Computed values

[r2SCAN] Cl4I2Rb2Te (#87): lowest zone-centre optic mode frequency (negative when imaginary) = 30.88 cm⁻¹, one-third of the trace of the high-frequency dielectric tensor = 3.551, long-wavelength refractive index n_∞ averaged over polarisation directions = 1.884, birefringence n_∥ − n_⊥ relative to the optic axis = 0.270
[LDA] GeSbTe3 (#11), at 2 GPa: lowest zone-centre optic mode frequency (negative when imaginary) = 44.29 cm⁻¹
[HSE06] B1 NY, +3.6% shear strain between [001] and [110]: lowest zone-centre optic mode frequency (negative when imaginary) = 195.8 cm⁻¹
[PET-OMAD-S (machine-learned potential)] ordered LaIn0.75Ga0.25 (#166): lowest zone-centre optic mode frequency (negative when imaginary) = 33.33 cm⁻¹
[HSE06+D3(BJ)] Cu2NS8Sb (#5): lowest zone-centre optic mode frequency (negative when imaginary) = 41.60 cm⁻¹
[PBEsol] ClCs2KO (#123): lowest zone-centre optic mode frequency (negative when imaginary) = -48.84 cm⁻¹
[PBEsol] ordered Cd0.25Hg0.75Te (#38), +5.4% shear strain between [001] and [100]: lowest zone-centre optic mode frequency (negative when imaginary) = 18.59 cm⁻¹
[r2SCAN] Hf2O8TaY (#119), on the lattice of YGe2TaO8: lowest zone-centre optic mode frequency (negative when imaginary) = -160.5 cm⁻¹, one-third of the trace of the high-frequency dielectric tensor = 4.469, long-wavelength refractive index n_∞ averaged over polarisation directions = 2.114, birefringence n_∥ − n_⊥ relative to the optic axis = 0.102